cubic LiYSn (F-43m, cubic); DFT-HSE06; calculated least direct gap: 1.17 eV
orthorhombic KAgO2 (Cmcm, orthorhombic); DFT (LDA); calculated least direct gap: 1.49 eV
Mg2HgZnPo4 (I-4); DFT-HSE06; calculated least direct gap: 0.72 eV
orthorhombic CdGeP2 (Pna21, orthorhombic); DFT-HSE06; calculated least direct gap: 1.89 eV [measured: CdGeP2 (I-42d): band gap 1.8 eV]
Na4WO5 (I4); DFT-HSE06; calculated least direct gap: 5.22 eV
monoclinic Y2O2(TeO3) (P21, monoclinic); DFT-PBE; calculated least direct gap: 3.54 eV
tetragonal Ba2CuAlS4 (I-4, tetragonal); DFT-HSE06; calculated least direct gap: 2.67 eV; density: 4.17 g/cm³; energy above competing phases: 99 meV/atom
cubic BaCaPb (F-43m, cubic); DFT-HSE06; calculated least direct gap: 0.82 eV; density: 4.82 g/cm³